Simulation summary

DFT-HSE06 gives hcp scandium (space group P63/mmc, #194) a density of states within about 0.2 eV of the Fermi energy of 1.589 states/eV per atom and an average band velocity magnitude at E_F of 2.917 10⁵ m/s.

DFT-PBEsol predicts that NiIrMo (space group P21/m, #11) (-0.5% equibiaxial strain in (001)) has a density of states within about 0.2 eV of the Fermi energy of 0.747 states/eV per atom, an E(ε) − E(0) of 0.887 meV per atom and a mean in-plane normal stress in the tension-positive convention of -2.229 GPa.

DFT-PBEsol predicts that ordered Hf0.5Ti1.5MoGe2 (space group Amm2, #38) (keeping the HfZr3Mo2Ge4 lattice) has a density of states within about 0.2 eV of the Fermi energy of 0.444 states/eV per atom.

DFT-HSE06 gives Pu2O2Te (space group P-3m1, #164) (remark: doubtful) a density of states within about 0.2 eV of the Fermi energy of 0.082 states/eV per atom and a DOS spin polarization near E_F of 99.98 %.